DFT results

Calculations on trigonal Co3Cu4Al [#156] with DFT (PBEsol) yield an enthalpy of formation of 0.08 eV per atom.